Computed values

Within optB88-vdW//rev-vdW-DF2, the reaction SiH2I2* → SiHI2* + H* on Ni/Si-terminated NiSi(111) precovered with 2.6 PF3 per nm² (1.16 nm² cell) (remark: the same calculation in rev-vdW-DF2 missed its lab check on clean surfaces' barriers; the barrier may be too high, as the path starts above the reactants' lowest state; the layer rearranges into a higher form than its reference, and a lower one may exist; any barrier to entering the layer is left out) is found to have a transition-state energy relative to the gas-phase reactant of 0.04 eV.